{"formula": "tetragonal Sn3Pd4ScSr2", "sg": "P-4m2", "xc": "r²SCAN", "partial DOS of Sr 4d states at EF per eV and Sr atom": 0.41, "partial DOS of Sc 3d states at EF per eV and Sc atom": 0.67, "partial DOS of Pd 4d states at EF per eV and Pd atom": 0.20, "partial DOS of Sn 5s states at EF per eV and Sn atom": 0.037, "partial DOS of Sn 5p states at EF per eV and Sn atom": 0.53}
{"formula": "monoclinic GaCu2Ca2", "sg": "C2/c", "xc": "r²SCAN", "partial DOS of Ca 3d states at EF per eV and Ca atom": 0.48, "partial DOS of Cu 3d states at EF per eV and Cu atom": 0.13, "partial DOS of Ga 4s states at EF per eV and Ga atom": 0.020, "partial DOS of Ga 4p states at EF per eV and Ga atom": 1.04}
{"formula": "orthorhombic Ni5V3", "sg": "Cmmm", "xc": "r²SCAN", "partial DOS of V 3d states at EF per eV and V atom": 0.89, "partial DOS of Ni 3d states at EF per eV and Ni atom": 0.57}
{"formula": "monoclinic MoTaLa2N5", "sg": "P2_1", "xc": "r²SCAN", "partial DOS of La 5d states at EF per eV and La atom": 0.13, "partial DOS of La 4f states at EF per eV and La atom": 0.021, "partial DOS of Ta 5d states at EF per eV and Ta atom": 0.068, "partial DOS of Mo 4d states at EF per eV and Mo atom": 0.39, "partial DOS of N 2p states at EF per eV and N atom": 0.044}
{"formula": "monoclinic Pd2Ni3Se8", "sg": "C2/m", "xc": "r²SCAN", "partial DOS of Ni 3d states at EF per eV and Ni atom": 0.47, "partial DOS of Pd 4d states at EF per eV and Pd atom": 0.47, "partial DOS of Se 4p states at EF per eV and Se atom": 0.45}
{"formula": "orthorhombic Rh6Ca3P5", "sg": "Pmmn", "xc": "r²SCAN", "partial DOS of Ca 3d states at EF per eV and Ca atom": 0.29, "partial DOS of Rh 4d states at EF per eV and Rh atom": 0.60, "partial DOS of P 3p states at EF per eV and P atom": 0.38}
{"formula": "orthorhombic ZnIrNiSc", "sg": "Pmmm", "xc": "r²SCAN", "partial DOS of Sc 3d states at EF per eV and Sc atom": 0.10, "partial DOS of Ni 3d states at EF per eV and Ni atom": 0.19, "partial DOS of Ir 5d states at EF per eV and Ir atom": 0.10, "partial DOS of Zn 3d states at EF per eV and Zn atom": 0.007}
{"formula": "trigonal PtIrRh", "sg": "P3m1", "xc": "r²SCAN", "partial DOS of Rh 4d states at EF per eV and Rh atom": 1.50, "partial DOS of Ir 5d states at EF per eV and Ir atom": 1.16, "partial DOS of Pt 5d states at EF per eV and Pt atom": 1.10}